First-principles data

[r2SCAN+rVV10] bare α-quartz SiO2(0001), closed by siloxane bridges, reaction SiH(NMe2)3 → SiH(NMe2)2* + NMe2* (dissociative adsorption), 1.44 nm² cell (remark: one edge is a state of the slab's back): slab HOMO energy vs. vacuum before reaction = -8.78 eV, E_LUMO − E_vac of the slab before reaction = -2.26 eV